Calculated properties

compound	space group	functional	highest spin moment of any atom [μ_B]	largest orbital moment magnitude on any atom [μ_B]
trigonal PbMoF<sub>6</sub>	P312	PBEsol+SOC	1.653	0.237